Computed values

orthorhombic titanium nickel germanide TiNiGe2 (Pmn21), (100) face, film thickness 5.8 Å | r2SCAN meta-GGA | workfunction 4.56 eV